Calculated properties

Q: What does r²SCAN give for AlIn₂Sc₉ (P4/mmm)?
A: The shear modulus is 43.9 GPa, the Young's modulus is 108 GPa, the Poisson ratio is 0.23, the density is 4.02 g/cm³, the hydrostatic bulk modulus is 66.0 GPa and the universal anisotropy index is 0.19.

Task: estimate the r²SCAN+rVV10 result for KPSr (Pnma).
Answer: field gradient Vzz (K) -0.93 ×10²¹ V/m², field gradient's asymmetry (K) 0.71, quadrupole coupling size (K) 1.35 MHz, highest NQR line (K) 0.730 MHz, field gradient Vzz (Sr) 3.58 ×10²¹ V/m² and field gradient's asymmetry (Sr) 0.45

Task: estimate the r²SCAN+rVV10 result for SnBi3 (Pmmn).
Answer: volume 33.4 Å³/atom

Task: estimate the r²SCAN+rVV10 result for CeLaRb₂Te₄ (P2/m).
Answer: field gradient Vzz (La) 2.07 ×10²¹ V/m², field gradient's asymmetry (La) 0.13, quadrupole coupling size (La) 10.3 MHz and highest NQR line (La) 2.21 MHz

Task: estimate the r²SCAN result for Y3WAl3Ge2 (P-62m).
Answer: formation energy -0.57 eV/atom

Q: What does r²SCAN give for EuY3(PO4)4 (Cm)?
A: The energy above hull is 3 meV/atom, the cohesive energy is 6.28 eV/atom and the density is 4.56 g/cm³.

Task: estimate the r²SCAN result for MgGeF6 (R-3).
Answer: elastic constant (C15) -6.6 GPa

Task: estimate the r²SCAN+rVV10 result for KLi₂PSe₄ (I4̄2m).
Answer: electron density of states mass 0.54 m_e, effective density of conduction states at 300 K 9.9e+18 per cm³, distance to the next conduction band 1.96 eV, hole mass 1.6 m_e, hole density of states mass 1.6 m_e and effective density of valence states at 300 K 4.9e+19 per cm³

Task: estimate the r²SCAN+rVV10 result for La₆ScTe₈ (R3̄).
Answer: sizes of spin moments (with spin-orbit coupling, Sc) 0.46 μB

Task: estimate the r²SCAN result for Pd3Au2Bi2 (C2/m).
Answer: electrons per atom (filled shells, Bi 6p) 3.1 and band centre from the Fermi level (filled shells, Bi 6p) -3.91 eV

Task: estimate the r²SCAN result for HfAu5 (C2/m).
Answer: elastic constant (C46) -15.4 GPa

Task: estimate the r²SCAN result for Au₂InMg (P2/m).
Answer: plasma frequency 7.74 eV, rms Fermi velocity 12.2 ×10⁵ m/s, resistivity times mean free path 10.4 ×10⁻¹⁶ Ω m², lowest plasma frequency 7.21 eV, highest plasma frequency 8.00 eV and resistivity times mean free path along best axis 9.86 ×10⁻¹⁶ Ω m²

Task: estimate the r²SCAN result for RhScZr₂ (P4mm).
Answer: interband ε2 (0.5 eV) 70, interband ε2 (0.75 eV) 51, interband ε2 (1 eV) 40, interband ε2 (1.25 eV) 37, interband ε2 (1.5 eV) 29 and interband ε2 (2 eV) 20

Task: estimate the r²SCAN result for Ga₄PtSc (Cmcm).
Answer: elastic constant (C11) 151 GPa, elastic constant (C12) 68.6 GPa, elastic constant (C13) 97.9 GPa, elastic constant (C22) 232 GPa, elastic constant (C23) 71.6 GPa and elastic constant (C33) 124 GPa

Task: estimate the HSE06 result for Rb2LiMnH6 (P-3m1).
Answer: computed band gap 2.85 eV

Task: estimate the r²SCAN result for Cu3Si (P63/mmc).
Answer: reflectance (450 nm) 50 %, reflectance (550 nm) 31 %, reflectance (633 nm) 44 % and reflectance (650 nm) 47 %